Computed values

When a near-interface O vacancy in HfO2/SiO2/strained Si0.75Ge0.25(001) (in-plane lattice constant of Si) (2.6 Å into the amorphous SiO2 from interface 1, the upper (001) face of Si0.75Ge0.25 against SiO2, total charge 0, reaction: among the atoms of Si-Si + HF, a step that breaks F-H and forms Hf-O, O-Hf, Si-H and Si-F) is calculated with r²SCAN (remark: one path at one site in one model; a more direct path may be much lower; the reactants have a lower arrangement; only H's modes are counted; not checked against measurements), the zero-point correction to the forward barrier (with hydrogen) is -0.151 eV, the zero-point correction to the forward barrier (with deuterium) is -0.107 eV, the zero-point correction to the reverse barrier (with hydrogen) is -0.122 eV, the zero-point correction to the reverse barrier (with deuterium) is -0.086 eV, the zero-point correction to the reaction energy (with hydrogen) is -0.029 eV and the zero-point correction to the reaction energy (with deuterium) is -0.021 eV.